{"compound": "substitution of HO₂⁻ for H₂O in aqueous [Co(H₂O)₆]³⁺ to form [Co(HO₂)(H₂O)₅]²⁺", "system": "ligand, in any protonation state: peroxide", "method": "r2SCAN-D4/SMD//B3LYP-D4 with 12 explicit outer waters", "remark": "the same calculation in ωB97M-V/SMD missed its lab check; the method's mean absolute error on like measurements is 1.9 log units; a ligand is largely a radical, so the oxidation state is only formal", "log K for binding at 25 °C": 7.0}
{"compound": "gaseous MgCl(OH)⁻", "system": "doublet, anion of: chloro(hydroxo)magnesium", "method": "ωB97X-D3(BJ)", "net Hirshfeld charge on the Mg atom [e]": 0.00, "net Hirshfeld charge on the Cl atom [e]": -0.51, "Hirshfeld partial charge of the OH fragment [e]": -0.49, "Mg Hirshfeld spin population": 0.88, "Cl Hirshfeld spin population": 0.05, "sum of Hirshfeld spin populations on O and H of the hydroxo ligand": 0.07}